Computed values

r2SCAN+rVV10//rev-vdW-DF2 run on the reaction RhO* → Rh* + O* on Rh(111) (remark: this method puts whole depositions too far uphill; the slab's lower magnetic state isn't used) finished: energy change of the surface reaction, each species adsorbed on its own = -0.29 eV
RPBE//rev-vdW-DF2 run on the reaction Ir(CH2CHCH2)(CO)2* → Ir(CH2CHCH2)(CO)* + CO* on Si-terminated IrSi(011) (axes b < a < c) (remark: this method puts whole depositions too far uphill) finished: energy change of the surface reaction, each species adsorbed on its own = -0.30 eV